Simulation summary

formula; symmetry; system; functional; remark; result; experimental value
ScAlN2; P3m1; (11-20) surface, 8.3 Å film; DFT-PBE; -; "average nearest-neighbor distance ⟨dNN⟩ 1.913 angstrom; separation of the film's two opposite outermost atomic planes 6.927 angstrom; minimum nearest-neighbour distance 1.818 angstrom"; -
SnSi4C5; I-4m2, tetragonal; neutral Si-on-C antisite defect (Si_{C}) (site 1 of 3), 50-atom supercell; HSE06@PBE; -; "theoretical largest gap near EF 1.773 eV; theoretical HOMO-LUMO energy gap ΔEHL 1.773 eV"; -
Al2CTe; R3m, rhombohedral; neutral Al-on-Te antisite defect (Al_{Te}), 64-atom cell, μi = μi(pure element); DFT-PBEsol; -; formation enthalpy 1.27 eV; -
indium gallium aluminum phosphide (InGaAlP3); P3m1, trigonal; Cd at the In position (Cd_{In}), 1 of 4 replaced; DFT-PBE; -; substitutional energy 0.89 eV; -
indium aluminum nitride (InAlN2); Cm, monoclinic; -; DFT-HSE06; -; "theoretical largest gap near EF 1.894 eV; theoretical HOMO-LUMO energy gap ΔEHL 1.894 eV"; Al0.5In0.5N (alloy, wurtzite, P63mc): optical gap = 2.56 eV (film, sputtered on sapphire, degenerate n-type 10^20-10^21 cm-3, Burstein-Moss shifted)
ruthenium nickel germanide (RuNiGe2); P21, monoclinic; (100) surface, 14.3 Å thick; PET-OMat-S (machine-learned potential); -; specific surface energy 1.33 J/m2; -
CaMgSi (calcium magnesium silicide); P-6m2, hexagonal; (11-20) surface, 4.6 Å thick; vdW-DF-C09; -; WF 2.54 eV; -
gold zinc tin telluride (Au2ZnSnTe4); I-42m, tetragonal; In at the Sn position (In_{Sn}), 1 of 4 replaced; PET-MAD-S 1.6 (machine-learned potential); -; substitutional energy -0.69 eV; -
Hf2CN; P4/mmm; S substituting for N, 25% S; DFT-r2SCAN; -; D(E) averaged from about 0.4 eV below to about 0.4 eV above EF 0.233 states/eV per atom; -
zinc blende gallium antimonide(110) surface; -; 4.3 Å thick; HSE06@PBE; -; EA 3.63 eV; electron affinity = 4.06 eV (single crystal, (110) face, photoelectric threshold minus gap)
rhombohedral bismuth(III) selenide; -; two-dimensional (2D) nanosheet, 1-layer; SevenNet-0 (machine-learned potential); doubtful: it includes the strain energy of another functional's geometry; enthalpy of formation -0.40 eV atom⁻¹; -
B1 yttrium monosulfide(001) surface; -; 5.5 Å thick; DFT (LDA); -; D(E) averaged from about 0.2 eV below to about 0.2 eV above EF 0.392 states/eV per atom; -